First-principles data

formula	space group	system	functional	N(E) within ~0.4 eV of EF [states/eV per atom]
Ru5AuGa6	Immm	neutral Ga vacancy (next to 1 Au, 6 Ga and 7 Ru), 24-atom cell	SG4	0.807